Crystal, Symmetry, System, Theory, Remark, Result, measured
PbF4, I-43m, at 2 GPa, r2SCAN+D3(BJ), doubtful, a-axis lattice constant 5.073 Å; mean distance to the closest neighbouring atom 2.060 Å; mean distance d_avg of the 4 nearest atoms from the Pb site 2.060 Å, -
cotunnite HfO2, Pnma, +2% uniaxial strain along [010], DFT-r2SCAN, -, a-axis lattice constant 5.492 Å; cell length b 3.366 Å; c 6.410 Å; volumetric mass density 11.80 g/cc; mean distance to the closest neighbouring atom 2.118 Å; distance from hafnium to the closest atom in its first coordination shell 2.115 Å, "unstrained HfO2 (tetragonal, P42/nmc): density = 10 g/cm³ (high-temperature form)"
InB4N5, Imm2, -, DFT-r2SCAN, -, a-axis lattice constant 2.707 Å; cell length b 14.04 Å; c 3.875 Å; volumetric mass density 5.141 g/cc; mean distance to the closest neighbouring atom 1.625 Å, -
Ta2TiSi2C5, P3m1, at 10 GPa, DFT-r2SCAN, -, a-axis lattice constant 3.186 Å; c 13.48 Å; volumetric mass density 7.369 g/cc; mean distance to the closest neighbouring atom 1.949 Å; distance from tantalum to the closest atom in its first coordination shell 2.016 Å; maximum first-shell bond length around tantalum 2.064 Å, -